Computed values

[PBE+D3(BJ)] hexagonal Al4B4N4As3P (space group P-6m2, #187): energy relative to the composition-weighted average of AlBNAs and AlBNP in their P-6m2 forms = -3.895 meV per atom
[DFT-HSE06] Al4B4N4AsP3 (space group P-6m2) (remark: doubtful: it includes the strain energy of another functional's geometry): energy relative to the composition-weighted average of AlBNAs and AlBNP in their P-6m2 forms = -3.088 meV per atom